When a Ga vacancy with added 2 H near the interface of Al2O3 on GaN(0001) (0.8 Å into the GaN from interface 1, the Ga face, (0001), of GaN against Al2O3) is calculated with r2SCAN (remark: one site in one model; a broken-symmetry spin state; not checked against measurements), the binding energy (positive if bound) relative to 2 free H atoms (charge 0 before and after) is 9.52 eV.